DFT results

| formula | space group | system | theory | remark | result | experimental value |
|---|---|---|---|---|---|---|
| tetragonal Cs2ZrBr5I | I4mm | neutral interstitial Li (Li_i), 36-atom supercell | HSE06 | - | computed widest band gap in the vicinity of the Fermi level 2.901 eV; total spin moment per cell 1 μ_B; maximum spin magnetic moment on a single atom 0.258 μ_B | - |
| monoclinic Ga4AlN3P2 | C2 | - | r2SCAN | - | computed widest band gap in the vicinity of the Fermi level 1.824 eV; computed ε(lowest unoccupied) − ε(highest occupied) 1.824 eV | - |
| BC8 Si | - | Nb substitutional (Nb_Si), site fraction 1/64 | HSE06 | doubtful: the k-mesh, or the interpolation on it, may be too coarse | computed widest band gap in the vicinity of the Fermi level 0.302 eV | undoped Si (BC8, Ia-3): band gap = 0.03 eV (direct) |
| monoclinic Ga2AlP3 | Pm | - | r2SCAN | - | computed widest band gap in the vicinity of the Fermi level 1.888 eV; computed ε(lowest unoccupied) − ε(highest occupied) 1.888 eV | - |
| rhombohedral Tl3TeO3F3 | R3 | Zn dopant on a Tl site (Zn_Tl) (next to 3 F and 3 O), site fraction 1/9 | DD-r2SCANH | doubtful | computed widest band gap in the vicinity of the Fermi level 2.164 eV | - |
| rhombohedral Mg2InCr3S8 | R-3m | Fe dopant on a Mg site (Fe_Mg), site fraction 1/4 | HSE06 | not the ground state; doubtful | computed widest band gap in the vicinity of the Fermi level 1.342 eV | - |
| orthorhombic Cd6SSe2Te3 | Pmm2 | neutral S self-interstitial (S_i), 24-atom supercell | r2SCAN | - | computed widest band gap in the vicinity of the Fermi level 1.046 eV; computed ε(lowest unoccupied) − ε(highest occupied) 1.046 eV | - |
| triclinic Cd3HgS4 | P1 | Bi dopant on a S site (Bi_S) (site 8 of 8), site fraction 1/16 | HSE12 | - | computed widest band gap in the vicinity of the Fermi level 0.211 eV; computed ε(lowest unoccupied) − ε(highest occupied) 0.000 eV | - |
| InGa3Te2Se2 | R3m | Fe substituting for Ga (next to 1 Ga and 3 Se), 1 in 12 | DSH | - | computed widest band gap in the vicinity of the Fermi level 0.356 eV; computed ε(lowest unoccupied) − ε(highest occupied) 0.356 eV; total spin moment per cell 5 μ_B; maximum spin magnetic moment on a single atom 3.990 μ_B | - |
| triclinic MnSb2S4 | P-1 | - | r2SCAN | not the ground state | computed widest band gap in the vicinity of the Fermi level 1.099 eV; computed ε(lowest unoccupied) − ε(highest occupied) 1.099 eV | MnSb2S4 (phase not stated): band gap = 1.0 eV (600 to 750 K, thermal gap, electrical conductivity) |
| rhombohedral ZnIn2SnO6 | R3 | neutral Sn self-interstitial (Sn_i), 40-atom supercell | HISS | - | computed widest band gap in the vicinity of the Fermi level 1.826 eV; computed ε(lowest unoccupied) − ε(highest occupied) 1.494 eV | - |
| monoclinic SrAl4O7 | C2/c | Y dopant on a Sr site (Y_Sr), site fraction 1/4 | PBEsol | - | computed widest band gap in the vicinity of the Fermi level 3.738 eV; computed ε(lowest unoccupied) − ε(highest occupied) 0.000 eV | SrAl4O7 (C2/c): optical gap = 5.11 eV (powder, doped with 15% Dy3+, combustion synthesis, UV absorption) |
| monoclinic Cd3Hg4STe6 | Cm | Li dopant on a Hg site (Li_Hg) (site 4 of 4), with 25% lithium | PBEsol | - | computed widest band gap in the vicinity of the Fermi level 0.250 eV; computed ε(lowest unoccupied) − ε(highest occupied) 0.000 eV | - |
| monoclinic MgCdZn2O4 | P2/m | neutral Cd on the Mg site (Cd_Mg), 32-atom supercell | LDA | - | computed widest band gap in the vicinity of the Fermi level 0.348 eV; computed ε(lowest unoccupied) − ε(highest occupied) 0.348 eV | - |
| orthorhombic MgCd7Te8 | Fmm2 | Sb dopant on a Te site (Sb_Te) (site 1 of 4), site fraction 1/24 | HSE06 | - | computed widest band gap in the vicinity of the Fermi level 1.494 eV; computed ε(lowest unoccupied) − ε(highest occupied) 0.000 eV | - |
| rhombohedral CrGa2AlO6 | R3 | neutral Ga vacancy (V_Ga) (site 1 of 2), 40-atom supercell | HSE06 | doubtful | computed widest band gap in the vicinity of the Fermi level 2.157 eV | - |